thermal ALD of Mo on Mo(110) using MoF5 and CH3CH2OH, doses: 10 Pa for 2 s then 100 Pa for 10 s, with 5 s purges / a mean-field microkinetic model on optB88-vdW//rev-vdW-DF2 (worse than guessing on published processes) (remark: this model missed its lab check; no growth of Mo, with solid MoF3 favoured; that may be false, as this functional puts deposition too far uphill) / net Mo growth per cycle (200 °C) 0.00 atoms/nm² / net Mo growth per cycle (300 °C) 0.00 atoms/nm² / net Mo growth per cycle (400 °C) 0.00 atoms/nm²